First-principles data

DFT (PBEsol) gives CaZnLaAg (space group P4mm) a bulk modulus of 45 GPa.